trigonal Hf2S3Se in P3m1, trigonal, neutral V_Se defect, 24 atoms per supercell | PBE+D3(BJ) (remark: doubtful) | density of states within about 0.4 eV of the Fermi level 0.290 states/eV per atom
tetragonal In3AsSb2(100) surface in I-4m2, tetragonal, 4.6 Å thick film | PBE | surface energy 0.3 J/m2
monoclinic BiSb3SeTe5 in Cm, monoclinic, 2D form, 1-layer | LDA (remark: doubtful) | ionization energy 5.3 eV
NbWCr2N2 in P4/nmm, (100) surface, 6.0 Å film | PBE (remark: doubtful) | calculated band gap 0.0 eV
trigonal K2PdC2 in P-3m1, trigonal, neutral C_i defect, 30-atom cell, chemical potentials of the pure elements | PBEsol (remark: doubtful) | defect formation energy 3.2 eV
Sr2Pt2Cd in Immm, (100) surface, 6.8 Å film | PBEsol | mean distance to the nearest neighbour 2.798 Å | distance between the film's outermost nuclei 4.807 Å | shortest distance between two atoms 2.559 Å
tetragonal AlBN2 in P-4m2, tetragonal, neutral V_N defect, 64-atom simulation cell, -1.2% equibiaxial strain parallel to (001) | LDA | net spin moment of the cell 0.994 μB | largest spin moment on one atom 0.065 μB
kesterite-type CNTSe, Bi_Sn defect, site fraction 1/4 | PET-OMat-S (machine-learned potential) | substitution energy 0.7 eV
cubic tungsten trioxide, neutral V_O defect, in the tungsten-rich limit, using a cell of 32 atoms | PBEsol (remark: doubtful) | defect formation energy 0.6 eV
orthorhombic Sc2In2AlN5(010) surface in Imm2, orthorhombic, 9.1 Å thick film | PBE | ionization energy 4.1 eV
trigonal LiFeSSe(11-20) surface in P3m1, trigonal, 7.0 Å thick film | r2SCAN (remark: doubtful) | density of states within about 0.2 eV of the Fermi level 0.659 states/eV per atom
monoclinic Hf2ZrS5Te in Cm, monoclinic, 2D form, N = 2 layers | LDA (remark: doubtful) | density of states within about 0.2 eV of the Fermi level 0.118 states/eV per atom